DFT results

| Formula | Symmetry | Theory | V/N [Å³/atom] |
|---|---|---|---|
| AsNbO4 | P-1 | HSE06+D3 | 14 |